{"formula": "2H-silicon carbide", "case": "(112̄0) facet, 4.6-Å-thick slab passivated with hydrogen", "xc": "WC", "CBM depth below vacuum [eV]": 1.90}
{"formula": "AgAl₆", "sg": "R3̄", "case": "substitutional magnesium on the silver site (Mg(Ag)), on 1 of 4 sublattice sites", "xc": "r2SCAN", "density of states within about 0.4 eV of the Fermi energy [states/eV per atom]": 0.355}